Computed values

* underdense amorphous InGaZnO4 of density 5.53 g/cm³, O atom (bonded to 2 In and 2 Zn; 3.62 Å from the defect) at an O vacancy holding one H (charge -1; as H on metal; the missing O was bonded to 1 Ga and 2 Zn; nearest metals Ga at 1.6 Å, Zn at 2.4 Å, Zn at 2.8 Å, Zn at 3.3 Å and Ga at 3.3 Å): LAK on r2SCAN geometries (remark: such values missed their lab check; a learned potential made the glass; metals trap two of the electrons, and in HSE06 such forms are almost never as stable as charge +1) ¹⁷O quadrupolar coupling constant C_Q 0.97 MHz
* amorphous In-Zn oxide (In:Zn = 1:1), O atom (bonded to 3 Zn; 3.57 Å from the defect) at an O vacancy (charge 0; the missing O was bonded to 2 In and 1 Zn; nearest metals In at 1.7 Å, Zn at 1.7 Å, In at 1.8 Å, Zn at 3.4 Å and Zn at 3.5 Å): HSE06 on r2SCAN geometries (remark: such values missed their lab check; a learned potential made the glass) ¹⁷O quadrupolar coupling constant C_Q 4.08 MHz
* a-InGaZnO (In:Ga:Zn = 4:2:3), O atom (bonded to 1 In, 1 Ga and 1 Zn; 3.48 Å from the defect) at an O vacancy holding one H (charge +1; as H on metal; the missing O was bonded to 2 In and 2 Zn; nearest metals In at 2.0 Å, Zn at 2.2 Å, In at 2.3 Å, Zn at 2.6 Å and In at 3.4 Å): r2SCAN meta-GGA (remark: such values missed their lab check; a learned potential made the glass) ¹⁷O quadrupolar coupling constant C_Q 4.97 MHz, quadrupolar asymmetry parameter η_Q 0.46
* indium zinc oxide (amorphous, 1 In per 5 Zn), O atom (bonded to 4 Zn; 1.91 Å from the defect) at an O vacancy (charge +2; the missing O was bonded to 4 Zn; nearest metals Zn at 1.7 Å, Zn at 2.1 Å, Zn at 2.9 Å, Zn at 2.9 Å and Zn at 3.0 Å): HSE06 on r2SCAN geometries (remark: such values missed their lab check; a learned potential made the glass) ¹⁷O quadrupolar coupling constant C_Q 2.19 MHz
* a-InGaZnO (In:Ga:Zn = 2:2:1), O atom (bonded to 2 In and 1 Ga; 2.70 Å from the defect) at interstitial H (charge -1; as H on metal; nearest metals In at 1.9 Å, In at 2.0 Å, In at 2.2 Å, Zn at 2.9 Å and Ga at 3.2 Å): LAK on r2SCAN geometries (remark: such values missed their lab check; a learned potential made the glass; usually not the lowest form at this charge) ¹⁷O quadrupolar coupling constant C_Q 4.36 MHz
* indium gallium oxide (amorphous, 3 In per 1 Ga), O atom (bonded to 4 In; 3.75 Å from the defect) at an O vacancy (charge 0; the missing O was bonded to 3 In and 1 Ga; nearest metals Ga at 1.5 Å, In at 1.8 Å, In at 2.4 Å, In at 3.3 Å and Ga at 3.3 Å): LAK on r2SCAN geometries (remark: such values missed their lab check; a learned potential made the glass) ¹⁷O quadrupolar coupling constant C_Q -1.56 MHz
* a-InGaZnO (In:Ga:Zn = 1:1:2), O atom (bonded to 1 Ga and 2 Zn; 3.71 Å from the defect) at an O vacancy holding one H (charge -1; as H on metal; the missing O was bonded to 2 In and 2 Zn; nearest metals In at 1.7 Å, Zn at 1.9 Å, Zn at 2.0 Å, Zn at 2.6 Å and Zn at 3.3 Å): LAK on r2SCAN geometries (remark: such values missed their lab check; a learned potential made the glass; it may ionize in a larger cell; metals trap two of the electrons, and in HSE06 such forms are almost never as stable as charge +1; includes a lasting rearrangement of the glass) ¹⁷O quadrupolar coupling constant C_Q 4.01 MHz
* amorphous In-Ga oxide (In:Ga = 1:2), O atom (bonded to 2 In and 1 Ga; 3.60 Å from the defect) at an O vacancy (charge 0; the missing O was bonded to 2 In and 2 Ga; nearest metals Ga at 1.5 Å, In at 1.9 Å, In at 2.3 Å, Ga at 2.5 Å and Ga at 3.4 Å): HSE06 on r2SCAN geometries (remark: such values missed their lab check; a learned potential made the glass) ¹⁷O quadrupolar coupling constant C_Q 4.16 MHz
* a-InGaZnO (In:Ga:Zn = 3:1:2), O atom (bonded to 3 In at 2.05 to 2.20 Å), defect-free, quenched sample 3: LAK on r2SCAN geometries (remark: such values missed their lab check; a learned potential made the glass) ¹⁷O quadrupolar coupling constant C_Q 2.75 MHz
* amorphous In-Ga-Zn oxide (In:Ga:Zn = 1:3:6), O atom (bonded to 1 In, 1 Ga and 1 Zn; 2.43 Å from the defect) at interstitial H (charge -1; as a hydroxyl; nearest metals Zn at 2.5 Å, Ga at 2.5 Å, In at 2.6 Å, Zn at 2.6 Å and Zn at 2.9 Å): r2SCAN meta-GGA (remark: such values missed their lab check; a learned potential made the glass; metals trap two of the electrons, and in HSE06 such forms are almost never as stable as charge +1; includes a lasting rearrangement of the glass) ¹⁷O quadrupolar coupling constant C_Q 4.50 MHz, quadrupolar asymmetry parameter η_Q 0.26
* amorphous In-Ga-Zn oxide (In:Ga:Zn = 5:1:3), O atom (bonded to 1 Ga and 3 Zn; 3.39 Å from the defect) at an O vacancy (charge +2; the missing O was bonded to 1 Ga and 2 Zn; nearest metals Zn at 2.4 Å, Zn at 2.5 Å, Ga at 2.7 Å, In at 2.9 Å and Ga at 3.4 Å): LAK on r2SCAN geometries (remark: such values missed their lab check; a learned potential made the glass; the sign means little, as η is near 1) ¹⁷O quadrupolar coupling constant C_Q -1.69 MHz
* amorphous In-Ga-Zn oxide (In:Ga:Zn = 5:1:6), O atom (bonded to 1 In, 1 Ga and 2 Zn; 2.85 Å from the defect) at interstitial H (charge -1; as H on metal; nearest metals Zn at 1.7 Å, Zn at 1.8 Å, Zn at 2.7 Å, Zn at 3.1 Å and Zn at 3.2 Å): HSE06 on r2SCAN geometries (remark: such values missed their lab check; a learned potential made the glass; usually not the lowest form at this charge) ¹⁷O quadrupolar coupling constant C_Q 3.49 MHz
* a-InGaZnO (In:Ga:Zn = 1:1:4), O atom (bonded to 3 In and 1 Zn; 3.19 Å from the defect) at an O vacancy holding one H (charge +1; as H on metal; the missing O was bonded to 1 In and 2 Zn; nearest metals Zn at 1.8 Å, In at 2.0 Å, Zn at 3.0 Å, Zn at 3.1 Å and Ga at 3.1 Å): LAK on r2SCAN geometries (remark: such values missed their lab check; a learned potential made the glass) ¹⁷O quadrupolar coupling constant C_Q 1.40 MHz
* amorphous In-Ga-Zn oxide (In:Ga:Zn = 1:2:1), O atom (bonded to 1 In and 2 Ga; 3.08 Å from the defect) at interstitial H (charge -1; as H on metal; nearest metals Zn at 1.7 Å, Ga at 1.9 Å, Ga at 2.5 Å, Ga at 2.8 Å and Zn at 3.1 Å): r2SCAN meta-GGA (remark: such values missed their lab check; a learned potential made the glass; usually not the lowest form at this charge; includes a lasting rearrangement of the glass) ¹⁷O quadrupolar coupling constant C_Q 5.61 MHz, quadrupolar asymmetry parameter η_Q 0.29
* amorphous In-Zn oxide (In:Zn = 1:3), O atom (bonded to 2 In and 2 Zn; 3.41 Å from the defect) at an O vacancy (charge +2; the missing O was bonded to 3 In and 1 Zn; nearest metals In at 2.0 Å, In at 2.2 Å, In at 2.6 Å, Zn at 2.8 Å and Zn at 2.9 Å): r2SCAN meta-GGA (remark: such values missed their lab check; a learned potential made the glass; includes a lasting rearrangement of the glass) ¹⁷O quadrupolar coupling constant C_Q 3.47 MHz, quadrupolar asymmetry parameter η_Q 0.70
* amorphous In-Ga-Zn oxide (In:Ga:Zn = 4:1:1), O atom (bonded to 3 In and 1 Zn; 3.89 Å from the defect) at interstitial H (charge -1; as a hydroxyl; nearest metals In at 2.4 Å, In at 2.5 Å, In at 2.8 Å, In at 2.9 Å and In at 2.9 Å): r2SCAN meta-GGA (remark: such values missed their lab check; a learned potential made the glass; it may ionize in a larger cell; metals trap two of the electrons, and in HSE06 such forms are almost never as stable as charge +1; includes a lasting rearrangement of the glass) ¹⁷O quadrupolar coupling constant C_Q -2.68 MHz, quadrupolar asymmetry parameter η_Q 0.68
* a-InGaZnO (In:Ga:Zn = 2:1:1), O atom (bonded to 3 In and 1 Ga; 2.61 Å from the defect) at interstitial H (charge -1; as H on metal; nearest metals Ga at 1.5 Å, In at 2.3 Å, In at 2.9 Å, In at 3.1 Å and In at 3.3 Å): LAK on r2SCAN geometries (remark: such values missed their lab check; a learned potential made the glass; usually not the lowest form at this charge; includes a lasting rearrangement of the glass) ¹⁷O quadrupolar coupling constant C_Q -2.56 MHz
* a-InGaZnO (In:Ga:Zn = 10:1:1), O atom (bonded to 3 In; 3.86 Å from the defect) at interstitial H (charge -1; as a hydroxyl; nearest metals In at 2.6 Å, Ga at 2.6 Å, Ga at 2.8 Å, In at 2.8 Å and In at 3.1 Å): LAK on r2SCAN geometries (remark: such values missed their lab check; a learned potential made the glass; it may ionize in a larger cell; metals trap two of the electrons, and in HSE06 such forms are almost never as stable as charge +1; includes a lasting rearrangement of the glass) ¹⁷O quadrupolar coupling constant C_Q 4.09 MHz
* gallium zinc oxide (amorphous, 5 Ga per 1 Zn), O atom (bonded to 2 Ga and 1 Zn at 1.85 to 2.08 Å), defect-free, quenched sample 2: LAK on r2SCAN geometries (remark: such values missed their lab check; a learned potential made the glass) ¹⁷O quadrupolar coupling constant C_Q 5.33 MHz